First-principles data

Y$_2$Pd$_3$ZnSi$_4$ in P-4m2, #115 | r²SCAN | electronic DOS at the Fermi energy: 0.28 per eV per atom
Ba$_3$NiRuSbO$_9$ in P-3m1, #164, Mössbauer signal from 121Sb nuclei | r²SCAN | Sb Mössbauer shift δ (w.r.t. InSb): 7.60 mm/s | signed quadrupole coupling constant (QCC) of Sb: -0.41 mm/s | Sb-site V$_{zz}$: 0.94 ×10²¹ V/m² | Sb quadrupolar asymmetry parameter η$_Q$: 0.73
LaAgGa$_5$ in P4/mmm, #123 | r²SCAN | Re(ε) at 633 nm: -17 | imaginary part of the dielectric constant at a wavelength of 633 nm: 27
PdAu$_3$Ga$_2$ in C2/m, #12 | r²SCAN | nearest-neighbour bond length d(Au–Ga): 2.55 Å | nearest-neighbour bond length d(Pd–Ga): 2.55 Å
V2RhPd2Pt in Pmc21 | r²SCAN | largest sphere-integrated spin magnetic moment: 1.64 μB | energy difference E$_{non}$-AM − E$_{AM}$ between the most stable non-altermagnetic and altermagnetic orders: -7.1 meV per magnetic atom
LaPtSi$_3$ in I4mm, #107 | r²SCAN | electronic DOS at the Fermi energy: 0.25 per eV per atom
ZrSnSeS$_3$ in Pmn2$_1$, #31 | r2SCAN+rVV10 | dE_g/dP: -136 meV/GPa | calculated ∂E$_g$/∂(ln V): 3.44 eV | calculated slope of the minimum direct gap vs. ln(V/V$_0$): 3.72 eV | bulk modulus (K): 25.4 GPa
Cs$_2$Rb$_2$OCl$_2$ in I4/mmm, #139 | r2SCAN+rVV10 | volume: 35.2 Å^3/atom
Co3B7O13I in R3c | r2SCAN+U | electron effective mass m*: 29.00 mₑ
BaPdSb$_3$ in Cmcm, #63 | r2SCAN+rVV10 | reflectivity (450 nm): 51 % | reflectivity (550 nm): 53 % | reflectivity (633 nm): 55 % | reflectivity (650 nm): 56 %
PdAu4Zn5 in P4/mmm | r²SCAN | unscreened Drude ħω_p: 8.56 eV | minimum unscreened ħω_p over polarizations: 7.69 eV | first (lowest) plasmon energy: 11.75 eV | plasmonic figure of merit −ε′/ε″ at 633 nm: 2.5 | percentage of solar radiation absorbed by an opaque slab: 18 % | visible light transmittance of a 10 nm film: 40 %
Rb2CsAsBr6 in P2_1/c | r2SCAN+rVV10 | formation enthalpy: -1.38 eV per atom
Ca$_2$AlRhO$_5$ in Cmc2$_1$, #36 | r²SCAN | Al-site V$_{zz}$: 1.69 ×10²¹ V/m² | Al quadrupolar asymmetry parameter η$_Q$: 0.75 | absolute value of the nuclear quadrupole coupling constant of aluminum: 5.97 MHz | highest zero-field quadrupole resonance frequency of the Al nuclei: 1.65 MHz | Rh-site V$_{zz}$: -2.48 ×10²¹ V/m² | Rh quadrupolar asymmetry parameter η$_Q$: 0.14
Fe$_4$O$_3$F$_5$ in Cmcm, #63 | r2SCAN+U | electron effective mass m*: 21.00 mₑ
Li$_4$Tl$_3$Sn in I4/mmm, #139 | r²SCAN | Tl 6s contribution to N(E$_F$) in states per eV per Tl atom: 0.069 | Tl 6p contribution to N(E$_F$) in states per eV per Tl atom: 0.44 | Sn 5s contribution to N(E$_F$) in states per eV per Sn atom: 0.057 | Sn 5p contribution to N(E$_F$) in states per eV per Sn atom: 0.36
BaCuPdF$_6$ in C2, #5 | r²SCAN | electron effective mass m*: 30.00 mₑ